First-principles data

When an O atom (bonded to 1 In and 2 Zn; 3.26 Å from the defect) at interstitial H (charge +1; as a hydroxyl; nearest metals Zn at 2.4 Å, In at 2.6 Å, Zn at 2.8 Å, In at 2.9 Å and In at 2.9 Å) in amorphous In-Zn oxide (In:Zn = 2:1) is calculated with r2SCAN meta-GGA (remark: not checked against measurements; a learned potential made the glass; without the cell's charged background, about 0.2 eV higher per unit of positive charge; with the core hole its sign may differ), the O 1s binding energy shift in the initial-state approximation, relative to the O mean in the pristine film is -0.10 eV and the ΔEB(O 1s, initial state) with respect to the same site in the defect-free cell is 0.15 eV. When an O atom (bonded to 2 Ga and 1 Zn; 3.05 Å from the defect) at an O vacancy (charge +2; the missing O was bonded to 3 Ga; nearest metals Ga at 2.3 Å, Ga at 2.3 Å, Ga at 2.9 Å, Zn at 3.0 Å and Ga at 3.0 Å) in amorphous In-Ga-Zn-O (In:Ga:Zn = 1:4:1) is calculated with r2SCAN meta-GGA (remark: not checked against measurements; a learned potential made the glass; includes a lasting rearrangement of the glass; without the cell's charged background, about 0.2 eV higher per unit of positive charge; with the core hole its sign may differ), the O 1s binding energy shift in the initial-state approximation, relative to the O mean in the pristine film is 0.21 eV and the ΔEB(O 1s, initial state) with respect to the same site in the defect-free cell is -0.09 eV. We ran r2SCAN meta-GGA on an O atom (bonded to 1 In and 2 Ga; 2.97 Å from the defect) at an O vacancy (charge 0; the missing O was bonded to 2 In and 1 Ga; nearest metals In at 1.6 Å, Ga at 1.8 Å, In at 2.7 Å, Ga at 3.0 Å and Ga at 3.3 Å) in a-In-Ga-O (cation ratio In:Ga = 1:2) (remark: not checked against measurements; a learned potential made the glass; with the core hole its sign may differ) and found that its O 1s binding energy shift in the initial-state approximation, relative to the O mean in the pristine film is 0.30 eV and its ΔEB(O 1s, initial state) with respect to the same site in the defect-free cell is 0.11 eV. We ran r2SCAN meta-GGA on an O atom (bonded to 2 In and 1 Zn; 3.61 Å from the defect) at interstitial H (charge +1; as a hydroxyl; nearest metals In at 2.5 Å, In at 2.5 Å, In at 2.8 Å, In at 3.0 Å and In at 3.3 Å) in amorphous In-Ga-Zn oxide (In:Ga:Zn = 4:1:1) (remark: not checked against measurements; a learned potential made the glass; without the cell's charged background, about 0.2 eV higher per unit of positive charge; with the core hole its sign may differ) and found that its O 1s binding energy shift in the initial-state approximation, relative to the O mean in the pristine film is -0.10 eV and its ΔEB(O 1s, initial state) with respect to the same site in the defect-free cell is 0.12 eV.